First-principles data

Within rev-vdW-DF2, PbO [Pmn2_1, orthorhombic] ((010) in-plane biaxial strain of +0.8%) is found to have a cell length a of 3.557 Å, a unit-cell parameter b of 6.020 Å, a unit-cell parameter c of 3.599 Å, a ρ_calc of 9.619 g/cc, a nearest-neighbor distance averaged over all atoms of 2.249 Å and a d_min(Pb–first shell) of 2.249 Å. In the lab, unstrained PbO (litharge, P4/nmm) shows a density of 9.2 g/cm³.